First-principles data

HISS predicts that In replacing Al near the interface of an amorphous Al$_{2}$O$_{3}$ layer on amorphous InGaZnO$_{4}$ (1.4 Å into the amorphous Al2O3 from interface 1, at a site bonded to 4 O, Fermi level at the VBM of amorphous InGaZnO4, against tetragonal In and fcc Al) (remark: one site in one model; a hybrid's energy for a metal is a doubtful reference; not checked against measurements) has a formation energy for a defect charge of 0 of 4.14 eV.
DD-PBE0 gives fluorine interstitial defect in amorphous In-Ga-Zn oxide of metal composition In:Ga:Zn = 1:3:2 (at a site where it rests at charge -1 as a fluoride ion, with F bonded to In at 2.24 Å, Ga at 2.26 Å, Fermi level at the conduction band minimum, against ½F2) (remark: a learned potential made the glass; not checked against measurements; one site in one model) an energy of formation for charge state -1 of -3.98 eV.